Simulation summary

Ni2CuAl (P4/mmm) by WC (remark: doubtful) -> mean Fermi velocity 4.465 10⁵ m/s
AgCu2Pd (#123), with the lattice vectors of PdCu2In by LDA -> mean Fermi velocity 7.192 10⁵ m/s